Calculated properties

Compound; Space group; Method; E_form [eV/atom]
rhombohedral copper silver oxide (CuAg₇O₄); R-3m, no. 166; PBEsol; -0.12